- amorphous SiO₂ film surface with an areal OH density of 4.1/nm², reaction O-[C3H9Si]* + Zr(NMe2)4 → O-Zr(NMe2)3* + [C3H9Si]NMe2 (Zr(NMe2)4 = tetrakis(dimethylamido)zirconium) at a full inhibitor layer of (dimethylamino)trimethylsilane (bound by SiMe3(NMe2) + H* → SiC3H9* + C2H7N; 2.8 per nm²), less one molecule per cell,, lateral cell area: 1.45 nm²: rev-vdW-DF2//r²SCAN+rVV10 (remark: not checked against measurements; one patch of a glass that a learned potential made; the slab has a lower form) saddle-point energy relative to the isolated reactants 1.71 eV, activation barrier from the adsorbed state 2.39 eV, ΔE_rxn (separated reactants → adsorbed products) 0.42 eV, reaction energy from the separated reactants to the separated products -0.47 eV